Simulation summary

Formula	Space group	Case	Functional	Result
InAl2Sb3	Imm2	+0.75% shear strain between [010] and [100]	mBJ	hole effective mass (harmonic mean over directions) 0.203 m_e
YAgO2	P6_3/mmc	-	r2SCAN	mean atomic volume 16.5 Å³/atom